Computed values

HSE06 on r2SCAN+rVV10 geometries gives polar orthorhombic (Pca21) Hf0.5Zr0.5O2 with Y on 6.25% of the cation sites, Ce on 3.12% of the cation sites and compensating vacancies on 1.56% of the O sites (stress-free, one quasi-random Zr15Hf14Y2CeO63 cell, uniform polarization reversal with oxygen crossing the cation planes, through Pbcm) a calculated band gap (at the transition state) of 3.42 eV.
rev-vdW-DF2 predicts that BCl3 adsorbed on Ni(111) has a shortest bond from adsorbate Cl to surface Ni of 2.32 Å, a shortest bond from adsorbate B to surface Ni of 2.18 Å and a Cl-B bond length within the adsorbate of 1.90 Å.
r2SCAN+rVV10 predicts that the etch step HBr(g) → Br (on 1 Ga) + H (on 1 O) (HBr splitting its H-Br bond, starting over Ga and O) on fluorinated β-Ga2O3(010), with 2.9 terminal F and 8.7 bridging F per nm² (in-plane cell area of 1.37 nm²) (remark: not checked against measurements; the surface is metastable, as it has a lower form) has an adsorption energy before reaction (negative if bound) of -0.77 eV, a reaction energy (from the separated reactants to the product) of -0.85 eV and an energy of the same dissociation (from the separated reactants to its lowest product found, which may be bonded otherwise than in the equation) of -1.20 eV.
LAK + Boltzmann transport gives fluorite-type CoSi2(111) (Si termination) annealed after random deposition of 4.1 oxygen atoms per nm² (2 samples averaged, outermost atomic plane 0.77 Å from the next (Co) plane at cleavage, simulation cell area 147 Å²) (remark: the same calculation in r2SCAN missed its lab check on pure metals) a diffuseness 1 - p of electron scattering (share of drift momentum lost, 0 if specular) of 0.780 and an added resistivity times thickness per surface of a thick film of 14.85 μΩ cm nm.
r2SCAN-D4//ωB97X-D3(BJ) gives the gas-phase oxidative addition Rh(acac)(cod) + NH3 → RhH(acac)(NH2)(cod) (acac: acetylacetonate, cod: 1,5-cyclooctadiene) (remark: the same calculation in ωB97M-V missed its lab check on transition metals' reaction enthalpies; a species has a lower, rearranged form) a reaction enthalpy at 298 K of 100.8 kJ/mol.
rev-vdW-DF2 gives acac* + NH3* → Hacac* + NH2* on Co(0001) (Hacac: acetylacetone (enol), acac: acetylacetonate) (remark: this method missed its lab check) an activation barrier from the separately adsorbed reactants of 1.02 eV.
GGA-PBEsol gives rutile-phase TiO2 with 1 beryllium substituted for titanium and 1 interstitial beryllium for every 16 formula units (minimum-energy configuration among those examined, no residual stress, sp. gr. C2/m) (remark: not checked against measurements; the rutile cell is partly reconstructed; the rutile cell can't hold a distortion that may lower it) a calculated band gap of 1.95 eV.
RPBE ΔSCF on r2SCAN+rVV10 geometries predicts that a C atom (bonded to 2 C, and to 2 Ru of the surface; one of 2 alike) of intact adsorbed 3-hexyne on Ru(0001), with a quarter layer of O in hcp hollows (2×2) (coverage 0.99 per nm²) (remark: not checked against measurements) has a core-level C 1s binding-energy shift (relative to C bonded to 2 C in gaseous hexyne, after adding the adsorbate-free surface's work function) of -1.07 eV.
LAK on r2SCAN geometries gives a Zn atom (bonded to 4 O; to 5 O without the defect; 2.29 Å from the defect) at an O vacancy (charge 0; the missing O was bonded to 2 In and 2 Zn; nearest metals In at 1.5 Å, Zn at 2.3 Å, In at 2.3 Å, Zn at 3.3 Å and Ga at 3.4 Å) in a-InGaZnO4 at a low density of 5.24 g/cm³ (remark: such values missed their lab check; a learned potential made the glass) a quadrupole coupling C_Q of ⁶⁷Zn of -24.2 MHz.
RPBE//rev-vdW-DF2 predicts that CH3N(CH2)CH2CN(CH)CH3/CoAl(110) with mixed Al/Co termination (remark: the same calculation in rev-vdW-DF2 missed its lab check) has a formation energy (against CH4(g), NH3(g) and H2(g)) of 8.83 eV.
r2SCAN+rVV10//rev-vdW-DF2 gives P adlayer on the Pt(111) surface (A = 1.29 nm²) (remark: the surface itself rearranges) a mean formation energy per adsorbate (9.3 per nm², against PH3(g) and H2(g)) of -1.48 eV and a mean formation energy per adsorbate (11.7 per nm², against PH3(g) and H2(g)) of -1.18 eV.
HSE gives interstitial H in the near-interface region of the Al2O3/GaN(0001) system (2.0 Å inside the amorphous Al2O3 from interface 2, where it meets the N face (000-1) of GaN, charge +1 geometry bonded to 1 O, charge -1 geometry bonded to 2 Al) (remark: one site in one model) a net spin moment (charge state 0) of 1 μB, an intrinsic atomic orbital (IAO) charge of the H atom (charge state 0) of 0.04 e and a largest Hirshfeld spin of one atom, on H (charge state 0) of 0.51 μB.
ωB97M-V/SMD//B3LYP-D4 with no outer waters gives [MoO2(C6H4NO2)(OH)(H2O)] (solvent: water) (distorted octahedral, singlet, ligand bound by 1 carboxyl O and 1 ring N; ligand, in any protonation state: picolinate) a Wiberg bond order from Mo to the ligand's carboxyl O of 0.47, a Wiberg bond order from Mo to the ligand's ring N of 0.27, a lowest Wiberg bond order from Mo to oxo of 1.70, a highest Wiberg bond order from Mo to oxo of 1.78, a Wiberg bond order from Mo to hydroxide of 0.80 and a Wiberg bond order from Mo to water of 0.16.
harmonic transition-state theory on RPBE//rev-vdW-DF2 gives the H-elimination step cyclo[C(CH2)CHCHCHCH]* → cyclo[C(CH)CHCHCHCH]* + H* on an Ir(211) slab a log10 of the forward rate constant in s⁻¹ (200 °C) of 4.6, a log10 of the forward rate constant in s⁻¹ (300 °C) of 6.0, a log10 of the forward rate constant in s⁻¹ (400 °C) of 7.0, a log10 of the backward rate constant in s⁻¹ (300 °C, per site at unit coverages) of 7.8 and a log10 of the reaction probability per collision from the gas (300 °C) of 0.0.
r2SCAN+rVV10 predicts that the reaction O-TiCl3* + H2O → O-TiCl2(OH)* + HCl (co-reactant's ligand exchange; following O-H* + TiCl4 → O-TiCl3* + HCl; the grafted Ti is bonded to one O and one OH of the surface) on hydroxylated anatase TiO2(001), with 4.7 terminal OH per nm² (1.28 nm² cell) (remark: other bonds change too) has a zero-point correction to the reaction energy (from the separated reactants to the separated products) of -0.06 eV.
optB88-vdW//rev-vdW-DF2 gives the surface reaction Mo(PF3)4(ad) → Mo(PF3)3(ad) + PF3(ad) on Si-terminated MoSi2(10-11) (hexagonal phase) (remark: the same calculation in rev-vdW-DF2 missed its lab check) an activation barrier from the adsorbed reactant of 0.56 eV.
r²SCAN gives the (30-32)-twin boundary in WC-prototype TaN (remark: not checked against measurements) a work of cleaving the perfect crystal on the boundary's planes of 6.39 J/m².
r²SCAN predicts that Mg at the Σ5 (310)[001] symmetric tilt grain boundary in bcc Mo (substituting for Mo 2.1 Å from the boundary plane, one solute atom per 0.78 nm²) (remark: this method missed its lab check) has a segregation energy from a substitutional site in bulk Mo (negative if bound) of -0.03 eV.
rev-vdW-DF2 predicts that the reaction Rh(C2H4)2(acac)* → Rh(C2H4)(acac)* + C2H4* on Rh(211) (acac: acetylacetonate) (remark: DFT didn't follow the whole path) has a Rh-C distance in the transition state (breaking bond) of 3.06 Å, a magnitude of the transition state's imaginary frequency (rigid slab) of 96 cm-1, a net Bader charge on the adsorbate in the transition state of -0.27 e and a zero-point correction to the forward barrier of -0.07 eV.
GGA-PBEsol predicts that vacancy-compensated Al-doped Pca2₁ ZrO2, Al on 6.25% of cation sites and vacancies on 1.56% of O sites (single-domain (001) epitaxial film at -2% in-plane biaxial strain, single Zr30Al2O63 SQS, 1 ∥ long axis, 3 ∥ polarization defined relative to the fluorite phase) (remark: not checked against measurements; functionals disagree widely) has a piezoelectric constant e33 of -0.49 C/m².
r2SCAN-D4//rev-vdW-DF2 gives the sublimation 1/2 Ga2(OtBu)2(Me)2Cl2(s) → GaC5ClH12O(g) (molecular crystal, space group P21/c, 2 formula units per primitive cell) (remark: the same calculation in rev-vdW-DF2 missed its lab check on differences between like compounds) a static sublimation energy (no vibrations) of 161.5 kJ/mol and a sublimation enthalpy at 298 K (estimated as the static energy minus 2RT) of 156.6 kJ/mol.
HSE predicts that near-interface W_In after H addition in a stack of amorphous Al2O3 on (001)-oriented bixbyite In2O3 (site in bixbyite In2O3, depth 0.9 Å, origin at interface 1) (remark: one site in one model; the passivant doesn't stay bonded at the defect; its depth differs with its charge; this method missed its lab check) has a transition level above valence band of bixbyite In2O3 (+4/+3) of 2.43 eV.
HSE06 on r2SCAN geometries predicts that an O atom (bonded to 1 Ga and 2 Zn; 2.70 Å from the defect) at an O vacancy (charge 0; the missing O was bonded to 1 Ga and 2 Zn; nearest metals Ga at 1.4 Å, Zn at 1.6 Å, Zn at 2.2 Å, Ga at 3.1 Å and Ga at 3.5 Å) in amorphous Ga-Zn oxide (Ga:Zn = 1:1) (remark: such values missed their lab check; a learned potential made the glass) has a quadrupole coupling C_Q of ¹⁷O of 4.98 MHz.
ωB97M-V//ωB97X-D3(BJ) predicts that the gas-phase dissociation SnCl4(NCMe)⁺ → SnCl3(NCMe) + Cl⁺ (NCMe: acetonitrile) (remark: not checked against measurements) has a dissociation energy at 0 K of 6.67 eV.